DFT results

triclinic NiMnS2 (space group No. 2) / r2SCAN+rVV10 / ρ_calc 4.05 g/cm3 / formation energy with respect to competing phases 192 meV/atom / cohesion energy 4.24 eV atom⁻¹
rhombohedral La3Hf4N3 (space group No. 146) / DFT (r2SCAN) / formation enthalpy -0.89 eV atom⁻¹
orthorhombic BaMnCrO6 (space group No. 26) / r2SCAN+U / formation enthalpy -2.24 eV atom⁻¹
monoclinic Fe3GaO6 (space group No. 15) / hybrid DFT (HSE06) / magnetization M 0.25 μB/atom